DFT results

We ran DFT (r2SCAN) on Ti3Fe3Ge2Si in P-62m and found that its ΔEf is -0.57 eV atom⁻¹.
We ran r2SCAN+rVV10 on C12H8Cl3NO2S in P-1 and found that its ΔEf is -0.17 eV atom⁻¹.
When NiZr2Se4 in Cm is calculated with DFT (r2SCAN), the ΔEf is -1.32 eV atom⁻¹.
When tetragonal LuTiSi in #129 is calculated with DFT (r2SCAN), the ΔEf is -0.73 eV atom⁻¹.
When ScPoAt in Pmmn is calculated with r2SCAN+rVV10, the ΔEf is -1.13 eV atom⁻¹.
We ran r2SCAN+rVV10 on rhombohedral Ag6ThBr12 in #148 and found that its ΔEf is -0.75 eV atom⁻¹.
When orthorhombic Sr2CuAsP in #59 is calculated with r2SCAN+rVV10, the ΔEf is -1.03 eV atom⁻¹.
When monoclinic Y6SnSb2Te3 in #12 is calculated with r2SCAN+rVV10, the ΔEf is -1.46 eV atom⁻¹.